DFT results

H1 Rb1 S1 (space group P2_1/m), biaxial ε∥ = +0.75%, (010) plane by r2SCAN+D3(BJ)-ATM -> lowest optical phonon at the zone centre (negative if imaginary) 35.40 cm⁻¹, mean electronic relative permittivity 2.673, long-wavelength refractive index (mean over directions) 1.635